HSE06 on r2SCAN+rVV10 geometries predicts that a bilayer of α-In2Se3-type In2S3 (fourfold side down) on α-In2Se3-type In2S3 (fourfold side up) in AcBbA BaAcB stacking (sites lettered from the bottom, anions in capitals) (remark: not checked against measurements; a layer's own planes slip at some shifts, so it may keep its form only by symmetry) has a valence band maximum at 0.25 of the way from Γ to M relative to the upper vacuum level of -7.746 eV, a layer-projected weight of the valence band maximum (VBM) on layer 1 from the bottom of 50 %, a layer-projected weight of the valence band maximum (VBM) on layer 2 from the bottom of 50 %, a CBM energy at the Γ point referenced to the top-surface vacuum level of -5.881 eV, a share of the CBM partial charge density in layer 1 from the bottom of 50 % and a share of the CBM partial charge density in layer 2 from the bottom of 50 %.
BEEF-vdW on rescaled rev-vdW-DF2 geometries predicts that P in place of one Ru atom 2.1 Å below the Ru(0001) surface (remark: the same calculation in rev-vdW-DF2 missed its lab check on pure metals) has a formation energy of substitutional P at the Ru site relative to PH₃(g) − 3/2 H₂(g) and Ru(s) of 0.08 eV and an energy of the impurity at this site relative to the same kind of site 4.2 Å deep (negative means more stable here) of -0.29 eV.